DFT results

Li2BiNpTe4 (space group P2/m) by r2SCAN+rVV10 → hole effective mass at 19° from the a* axis 1.1 m_0, valence-band hole effective mass at an angle of 19° to c 5.0 m_0, hole eff. mass (b direction) 5.9 m_0
Ca3C3Se (space group P3m1) by r2SCAN meta-GGA → valence-band hole effective mass within the ab plane 2.9 m_0, hole eff. mass (c direction) 15 m_0
C11H12O3 (space group P2_1) by r2SCAN+rVV10 → mh* (⊥ bc plane) 7.9 m_0
Li2CeAs2 (space group P-3m1) by r2SCAN meta-GGA → valence-band hole effective mass within the ab plane 1.6 m_0, hole eff. mass (c direction) 1.5 m_0
C14H10Hg2S2 (space group P-1) by r2SCAN+rVV10 → hole effective mass along a direction 12° from [1−11] 1.9 m_0, hole effective mass along a direction 18° from [110] 8.6 m_0, hole effective mass along a direction 20° from [10−1] 42 m_0
Li2PbGeO4 (space group Pmn2_1) by r2SCAN meta-GGA → hole eff. mass (c direction) 0.72 m_0, hole mass along the a-axis 0.83 m_0, hole eff. mass (b direction) 48 m_0
C18H38N4O7 (space group C2) by r2SCAN+rVV10 → hole eff. mass (c direction) 3.9 m_0, hole eff. mass (b direction) 22 m_0
PtTeCl2 (space group P-1) by r2SCAN+rVV10 → hole effective mass along a direction 14° from [1−1−1] 1.0 m_0, hole effective mass along a direction 14° from [1−11] 1.9 m_0, hole effective mass along a direction 18° from [110] 2.4 m_0
SnGeO3 (space group R-3) by r2SCAN meta-GGA → valence-band hole effective mass within the ab plane 1.2 m_0, hole eff. mass (c direction) 1.7 m_0
CaEu(CN2)Br2 (space group Cm) by r2SCAN meta-GGA → hole mass along the a-axis 36 m_0, hole eff. mass (b direction) 38 m_0
ordered PbZr0.5Ti0.5O3 (space group I4mm) by r2SCAN meta-GGA → valence-band hole effective mass within the ab plane 0.47 m_0, hole eff. mass (c direction) 1.1 m_0
C10H22MgO2 (space group C2/c) by r2SCAN+rVV10 → hole effective mass along a direction 5° from [101] 8.0 m_0, hole eff. mass (b direction) 34 m_0
RbSb(CO3)2 (space group C2/c) by r2SCAN meta-GGA → effective hole mass along a direction 2° from the a axis 2.4 m_0, hole eff. mass (b direction) 3.3 m_0, hole effective mass at 2° from the normal to the ab plane 24 m_0
CrZrTiO6 (space group P4_2nm) by r2SCAN+U → valence-band hole effective mass within the ab plane 2.1 m_0, hole eff. mass (c direction) 3.3 m_0
RbTlGa2F8 (space group I-4) by r2SCAN meta-GGA → valence-band hole effective mass within the ab plane 4.2 m_0, hole eff. mass (c direction) 8.9 m_0
MoP2O7 (space group C2/c) by r2SCAN+U → effective hole mass along a direction 2° from the a axis 4.5 m_0, hole effective mass at 2° from the normal to the ab plane 5.0 m_0, hole eff. mass (b direction) 5.5 m_0